When a neutral vacant P site (site 2 of 2) in Al4NP2As (Pmm2) (supercell of 32 atoms) is calculated with HLE17, the net μ_spin per cell is 1 μB and the max. atomic spin moment ms is 0.048 μB.
We ran PBEsol+D3 on a P atom occupying a Se lattice site (site 2 of 6) in MgCd2Se3 (Cm) (1 out of 12) (remark: doubtful: the moment doesn't fit the electron count, so bands are partly filled on this k-mesh) and found that its net μ_spin per cell is 0.556 μB and its max. atomic spin moment ms is 0.219 μB.
We ran HISS on a neutral In vacancy (site 2 of 4) in In4Ga4SSe7 (Cm) (48-atom cell) (remark: doubtful) and found that its net μ_spin per cell is 1 μB.
When a neutral N vacancy (site 3 of 3) in PbN3Cl (P21/m) (40-atom cell) is calculated with r2SCAN+rVV10, the net μ_spin per cell is 1 μB and the max. atomic spin moment ms is 0.151 μB.
We ran r2SCAN+rVV10 on N substituting for O (next to 2 Sb and 1 Sc) in ScSbO4 (C2/c) (1 in 16) and found that its net μ_spin per cell is 1 μB and its max. atomic spin moment ms is 0.700 μB.
We ran DFT (r2SCAN) on a Hf atom occupying a Sr lattice site (8-fold site) in monoclinic strontium orthosilicate (1 out of 8) and found that its net μ_spin per cell is 2 μB.
We ran r2SCAN+rVV10 on a P atom occupying an O lattice site (2-fold site) in NaBiHf2O6 (R3) (1 out of 18) and found that its net μ_spin per cell is 1 μB and its max. atomic spin moment ms is 0.558 μB.
When a vanadium atom occupying a Zn lattice site in sphalerite zinc telluride (1 out of 16) is calculated with DFT-PBEsol, the net μ_spin per cell is 3 μB and the max. atomic spin moment ms is 2.490 μB.
When a Zn atom occupying a Mn lattice site in CaMnF5 (C2/c) (1 out of 4) is calculated with DFT-PBEsol (remark: not the ground state), the net μ_spin per cell is 11 μB and the max. atomic spin moment ms is 3.053 μB.
When a neutral Mn vacancy in BaMn2As2O (P4/mmm) (24-atom cell) is calculated with HSE03, the net μ_spin per cell is 4.791 μB and the max. atomic spin moment ms is 3.815 μB.
When a W atom occupying an In lattice site in IGZO (R3m) (1 out of 4) is calculated with AK13, the net μ_spin per cell is 3 μB and the max. atomic spin moment ms is 2.507 μB.
When a neutral vacant Fr site in FrLiWO4 (I-4) (supercell of 28 atoms) is calculated with SCAN, the net μ_spin per cell is 1 μB and the max. atomic spin moment ms is 0.080 μB.
When a Cr atom occupying a Li lattice site in lithium oxide (Fm-3m) (1 out of 32) is calculated with MS-B86bl, the net μ_spin per cell is 5 μB and the max. atomic spin moment ms is 4.097 μB.
We ran DFT (LDA) on a Si atom occupying an Al lattice site (site 1 of 3) in ordered In0.625Al0.375As (R3m) (1 out of 9) (remark: doubtful) and found that its net μ_spin per cell is 0.250 μB and its max. atomic spin moment ms is 0.060 μB.
We ran SCAN+rVV10 on a F atom occupying an O lattice site (site 4 of 4) in KSO4 (P-1) (1 out of 16) and found that its net μ_spin per cell is 1 μB and its max. atomic spin moment ms is 0.470 μB.
When a Cu atom occupying a Hg lattice site in ordered Cd0.5Hg0.25Zn0.25S (Pm) (1 out of 4) is calculated with r2SCAN+D3(BJ)-ATM, the net μ_spin per cell is 0.969 μB and the max. atomic spin moment ms is 0.374 μB.
We ran DFT (r2SCAN) on a Te atom occupying a Br lattice site in NaHClBr (Cm) (1 out of 9) and found that its net μ_spin per cell is 1 μB and its max. atomic spin moment ms is 0.378 μB.
We ran DFT (r2SCAN) on neutral Cu at an interstitial site in ordered CdS0.2Te0.8 (Cm) (supercell of 30 atoms) (remark: doubtful: the moment doesn't fit the electron count, so bands are partly filled on this k-mesh) and found that its net μ_spin per cell is 0.767 μB and its max. atomic spin moment ms is 0.058 μB.
When Al substituting for Hg in CuHgF5 (C2/m) (1 in 4) is calculated with vdW-DF2, the net μ_spin per cell is 1.032 μB and the max. atomic spin moment ms is 0.891 μB.
When a neutral Mn vacancy (site 1 of 2) in Mn2O3 (Ia-3) (40-atom cell) is calculated with r2SCAN+rVV10, the net μ_spin per cell is 57 μB and the max. atomic spin moment ms is 3.465 μB.
We ran hybrid DFT (HSE06) on a Fe atom occupying a vanadium lattice site in Zr2VCN2 (P3m1) (1 out of 4) and found that its net μ_spin per cell is 6.267 μB and its max. atomic spin moment ms is 3.473 μB.
When a Pb atom occupying a Sb lattice site in CsCaSbCl6 (P312) (x_Pb = 25%) is calculated with TASK, the net μ_spin per cell is 1.01 μB and the max. atomic spin moment ms is 0.234 μB.
When an Er atom occupying a U lattice site (site 1 of 3) in β-triuranium octoxide (1 out of 12) is calculated with DFT-PBEsol (remark: doubtful), the net μ_spin per cell is 7.52 μB and the max. atomic spin moment ms is 2.715 μB.
We ran DFT (r2SCAN) on a C atom occupying a N lattice site in biphosphammite (H6PNO4) (1 out of 4) and found that its net μ_spin per cell is 1.001 μB and its max. atomic spin moment ms is 0.217 μB.